Simulation summary

Formula; Space group; Method; Calculated Eg (direct) [eV]
MgTi₂TaN₅; #8; HSE; 2.48